Simulation summary

Sc3RhPd2Ga3 (P-62m) was studied in DFT (r2SCAN), where its ε_2^inter(3 eV) equals 15 and its ε_2^inter(5 eV) equals 8.1.
In2Cu4Sr (I4/mcm) was studied in DFT (r2SCAN), where its ε_2^inter(0.5 eV) equals 89, its ε_2^inter(0.75 eV) equals 39, its ε_2^inter(1 eV) equals 30, its ε_2^inter(1.25 eV) equals 24, its ε_2^inter(1.5 eV) equals 17 and its ε_2^inter(2 eV) equals 12.
Zn8MgY3 (R3m) was studied in DFT (r2SCAN), where its ε_2^inter(3 eV) equals 8.6 and its ε_2^inter(5 eV) equals 7.8.
Within DFT (r2SCAN), PtRh2Mg3Y3 (P-62m) is found to have an ε_2^inter(0.5 eV) of 62, an ε_2^inter(0.75 eV) of 49, an ε_2^inter(1 eV) of 42, an ε_2^inter(1.25 eV) of 42, an ε_2^inter(1.5 eV) of 24 and an ε_2^inter(2 eV) of 17.
Within DFT (r2SCAN), Sr2Cu4AuGe3 (P-4m2) is found to have an ε_2^inter(3 eV) of 7.4 and an ε_2^inter(5 eV) of 6.5.
Within DFT (r2SCAN), Mg23La6As (Fm-3m) is found to have an ε_2^inter(0.5 eV) of 68, an ε_2^inter(0.75 eV) of 75, an ε_2^inter(1 eV) of 51, an ε_2^inter(1.25 eV) of 38, an ε_2^inter(1.5 eV) of 33 and an ε_2^inter(2 eV) of 18.
Sc2Ce2Si2C (I4/mmm) was studied in DFT (r2SCAN), where its ε_2^inter(0.5 eV) equals 23, its ε_2^inter(0.75 eV) equals 18, its ε_2^inter(1 eV) equals 16, its ε_2^inter(1.25 eV) equals 19, its ε_2^inter(1.5 eV) equals 19 and its ε_2^inter(2 eV) equals 14.
AuTi4GeC2 (P-6m2) was studied in DFT (r2SCAN), where its ε_2^inter(3 eV) equals 13 and its ε_2^inter(5 eV) equals 12.
Mg2ScLa3 (P4/mmm) was studied in DFT (r2SCAN), where its ε_2^inter(3 eV) equals 10 and its ε_2^inter(5 eV) equals 3.5.
Rh2PtZnO6 (Cmmm) was studied in DFT (r2SCAN), where its ε_2^inter(0.5 eV) equals 25, its ε_2^inter(0.75 eV) equals 18, its ε_2^inter(1 eV) equals 9.1, its ε_2^inter(1.25 eV) equals 4.9, its ε_2^inter(1.5 eV) equals 3.4 and its ε_2^inter(2 eV) equals 2.2.
Within DFT (r2SCAN), Ru2Y2Si2B (C2/m) is found to have an ε_2^inter(3 eV) of 13 and an ε_2^inter(5 eV) of 8.9.
Within DFT (r2SCAN), ZnCuNiMg (F-43m) is found to have an ε_2^inter(0.5 eV) of 33, an ε_2^inter(0.75 eV) of 11, an ε_2^inter(1 eV) of 4.9, an ε_2^inter(1.25 eV) of 6.6, an ε_2^inter(1.5 eV) of 8.6 and an ε_2^inter(2 eV) of 8.4.